DFT results

## orthorhombic La2RhIrGe2 in Pmc21
r2SCAN meta-GGA results
electrons per atom (filled shells, La 5d): 2.2
band centre from the Fermi level (filled shells, La 5d): -2.66 eV
electrons per atom (filled shells, La 4f): 0.2
band centre from the Fermi level (filled shells, La 4f): -1.92 eV
electrons per atom (filled shells, Rh 4d): 8.3
band centre from the Fermi level (filled shells, Rh 4d): -2.43 eV

## Hf6WBi2 in P-62m
r2SCAN meta-GGA results
electrons per atom (filled shells, Bi 6p): 3.6
band centre from the Fermi level (filled shells, Bi 6p): -3.79 eV